DFT results

LAK on r²SCAN geometries run on low-density a-InGaZnO₄ (ρ = 5.24 g/cm³), Zn atom (bonded to 3 O; to 4 O without the defect; 2.62 Å from the defect) at an O vacancy holding two H (charge +2; as one H on metal and a hydroxyl; the missing O was bonded to 2 Ga and 2 Zn; nearest metals Ga at 1.8 Å, Ga at 1.9 Å, Zn at 2.6 Å, Zn at 3.4 Å and Zn at 3.6 Å) (remark: such values missed their lab check; a learned potential made the glass; includes a lasting rearrangement of the glass) finished: ⁶⁷Zn quadrupole coupling constant (C_Q) = 54.5 MHz